| Compound | Symmetry | System | Method | Remark | Result |
|---|---|---|---|---|---|
| NiCu10Al3 | P3m1, #156 | P = 8 GPa | vdW-DF3-opt1 | doubtful | density of states within about 0.4 eV of the Fermi energy 0.390 states/eV per atom |
| A15 V3Sn | - | -0.5% equibiaxial strain in (111) | r2SCAN+SOC | doubtful: the average over energy may be far from the value at the Fermi level itself, and can even change the other way | density of states within about 0.2 eV of the Fermi energy 1.419 states/eV per atom |
| ScCo2Ga4 | R-3m, #166 | - | optPBE-vdW | - | cell volume per atom 15.1 Å^3/atom |
| InScZnO4 | R3m, #160 | -2% equibiaxial strain in (0001) | WC | - | CBM effective mass 0.26 m₀ |
| C12H16CdN2S8 | C2/m, #12 | - | r2SCAN+D3(BJ) | - | a-axis lattice constant 16.66 angstrom; cell length b 7.869 angstrom; unit-cell parameter c 9.342 angstrom; ρ 1.750 g/cm³; avg. NN distance r_NN 1.313 angstrom; angle between the a and c axes of the conventional cell 120.3 deg |
| ordered Sr0.5Ca0.5N2 | C2, #5 | - | r2SCAN meta-GGA | - | cell volume per atom 14.0 Å^3/atom |
| Na3VTe4 | P-43m, #215 | - | GGA-PBEsol | - | bulk modulus B_0 6 GPa |
| CrCo2Sn | Fm-3m, #225 | - | HLE17 | - | density of states within about 0.2 eV of the Fermi energy 0.684 states/eV per atom; ⟨v_F⟩ 2.918 10⁵ m/s; spin polarization ratio near the Fermi energy 18.76 %; largest local magnetic moment (spin contribution) 3.435 Bohr magnetons |
| CrGaB2O6 | R-3 | - | PET-OMat-S (machine-learned potential) | - | lowest zone-center optical phonon frequency (negative if imaginary) 217.5 1/cm |
| MnGe | P6/mmm, #191 | spin-polarized, FM | r2SCAN+rVV10 | - | E_form -0.15 eV atom⁻¹ |
| C12H14Cl2N2O8 | P-1, #2 | P = 1.5 GPa | vdW-DF3-opt1 | - | calculated bandgap energy 3.22 eV |
| La2NiZrO6 | R-3, #148 | keeping the La2NiTiO6 lattice | HSEsol | - | largest local magnetic moment (spin contribution) 1.709 Bohr magnetons |